Formula	System	Theory	Remark	Aluminum 2p3/2 core-electron binding energy shift (ΔCEBE) from the same level in the substrate [eV]
AlN(0001), with three F for every four top Al atoms	surface Al atom (bonded to F and 3 N; 1.7 Å below the adsorbate-free surface's top heavy atom; one of 3 alike) beside intact adsorbed SiMe3(NMe2), coverage 1.00 per nm²	HSE06 ΔSCF on r2SCAN+rVV10 geometries	its lab check passed, but had no case like this; the slab has an unscreened polarization field; the slab's own field lowers the top's lines by roughly 0.55 eV against the substrate's; a bond of the surface opens	-0.45
clean α-Al<sub>2</sub>O<sub>3</sub>(0001) surface	surface Al atom (bonded to 5 O; 1.5 Å below the adsorbate-free surface's top heavy atom; one of 2 alike) beside reacted WCl6 (split into Cl5OW (with O from the slab, on Al) and Cl (on Al)), 0.73 nm⁻² coverage	PBEsol ΔSCF on r2SCAN+rVV10 geometries	its lab check passed, but had no case like this; other products may be lower	0.01